| formula | case | theory | remark | length of the shortest hafnium–oxygen bond [angstrom] | largest bond length d(Hf–O) [angstrom] |
|---|---|---|---|---|---|
| clean (001)-oriented monoclinic HfO2 surface | surface Hf atom (bonded to 6 O; 0.9 Å below the adsorbate-free surface's top heavy atom) beside reacted SiMe3(NHSiMe3) (split into C3H10NSi (on Hf) and C3H9Si (on O)), coverage = 0.95/nm2 | r2SCAN+rVV10 | the surface is metastable, as it has a lower form; other products may be lower | 2.03 | 2.27 |